Calculations on gibbsite (Al(OH)3) with r2SCAN+rVV10 yield a C11 of 134 GPa, a C12 of 68.0 GPa, a C13 of 9.3 GPa, a C22 of 150 GPa, a C23 of 5.9 GPa and a C33 of 142 GPa. Calculations on NaB(OH)4 [#19] with r2SCAN with spin–orbit coupling yield a spin splitting ΔEVB of 1 meV and a spin-orbit-induced spin splitting in the conduction band of 0.00 meV. With r2SCAN, we obtain for V3W3Mo [P-1] an electronic density of states at the Fermi level N(EF) of 0.61 per eV per atom. With r2SCAN+rVV10, we obtain for C15H15BF4N2 [P21] a hull distance of 155 meV atom⁻¹, an atomization energy per atom of 5.07 eV per atom and a density of 1.57 g/cm3. With r2SCAN, we obtain for YScMg4Zn2 intermetallic [#115] a formation energy per atom of -0.16 eV per atom. With r2SCAN, we obtain for Sc2MgS [R3m] a dNN(Sc–S) of 2.52 angstrom and a dNN(Sc–Mg) of 3.26 angstrom. Calculations on La3Mg7Al4 intermetallic [#12] with r2SCAN yield a dNN(Mg–Al) of 2.80 angstrom, a dNN(La–Mg) of 3.33 angstrom and a dNN(La–Al) of 3.36 angstrom. With HSE06, we obtain for C8H15NO6 [P1] a computed energy band gap of 5.18 eV. With r2SCAN+rVV10, we obtain for La2Te5O13 [P-1] a n(Te 5p) per atom summed over filled states of 1.9, a normalized first moment of the occupied Te 5p projected density of states about the VBM of -4.00 eV, a n(O 2p) per atom summed over filled states of 4.9 and a normalized first moment of the occupied O 2p projected density of states about the VBM of -2.37 eV. Calculations on the lanthanum bismuth telluride LaBi3Te6 [#11] with r2SCAN+rVV10 yield a me* (DOS) of 1.7 mₑ, an electron effective density of states (Nc) at 300 K of 5.4e+19 cm⁻³, an energy offset of the second conduction band from the first of 0.02 eV, a mh* of 0.90 mₑ, a valence-band density-of-states effective mass of 1.1 mₑ and a valence band effective density of states Nv at 300 K of 3e+19 cm⁻³. Calculations on Rh2TaSn intermetallic [#139] with r2SCAN yield a C11 of 275 GPa, a C12 of 184 GPa, a C13 of 194 GPa, a C33 of 319 GPa, a C44 of 79.0 GPa and a C66 of 97.1 GPa. With r2SCAN shifted to the HSE06 gap, we obtain for monazite-type SmPO4 a refractive index for 589 nm light polarised parallel to the b-axis of 1.78, a refractive index (589 nm, nearly ⊥ ab plane) of 1.78 and a refractive index at 589 nm in a direction 3° from the a axis of 1.83.